Computed values

- hafnium germanate [I4_1/a], interstitial silver atom (Ag(i)): r2SCAN, against HSE06's band edges donor transition level below the conduction band minimum 1.72 eV, acceptor transition level relative to the valence band maximum 4.49 eV, energy separation between the deepest defect level and the nearest band edge 1.78 eV
- Ag2CuPO4 [P1], interstitial hydrogen atom (H(i)): r2SCAN, against HSE06's band edges donor transition level below the conduction band minimum 0.34 eV, energy separation between the deepest defect level and the nearest band edge 0.34 eV, acceptor transition level relative to the valence band maximum 1.55 eV, H⁺ interstitial formation energy at the valence band edge -0.05 eV
- Sr3TeO6 [P21/c], interstitial H: r2SCAN, against HSE06's band edges donor transition level below the conduction band minimum 1.26 eV, acceptor transition level relative to the valence band maximum 3.88 eV, energy separation between the deepest defect level and the nearest band edge 1.26 eV, H⁺ interstitial formation energy at the top of the valence band (chemical potential from H2 gas) -1.74 eV
- Ba3Sr9Bi4I4Br8 [C2/m], interstitial hydrogen atom (H(i)): r2SCAN, against HSE06's band edges donor transition level below the conduction band minimum 1.37 eV, energy separation between the deepest defect level and the nearest band edge 0.61 eV, acceptor transition level relative to the valence band maximum 0.61 eV, H⁺ interstitial formation energy at the valence band edge 0.89 eV